Computed values

At the GGA-PBEsol level, ordered Zr$_{0.25}$Ti$_{0.75}$O$_{2}$ in Cm (at 20 GPa) (remark: doubtful) shows a CBM effective mass of 2.11 m0.